Computed values

1. Ca4 Sb2 Se1 [P6̄m2, #187]: GLLB-SC calculated band-gap energy 2.27 eV
2. hexagonal Na₃Bi (0001) surface [P6₃/mmc, #194], 14.4-Å-thick slab: DFT-PBEsol ionization potential 2.83 eV
3. Cd3 S3 Se2 Zn2 [Cm, #8], P incorporated on the S sublattice (next to 1 Cd and 3 Zn), substitution level 1/9: DFT-PBE (remark: doubtful: it includes the strain energy of another functional's geometry) substitution energy 2.33 eV
4. NiFe [P-6m2], (11-20) surface, 6.2 Å film: DFT-PBE WF 3.70 eV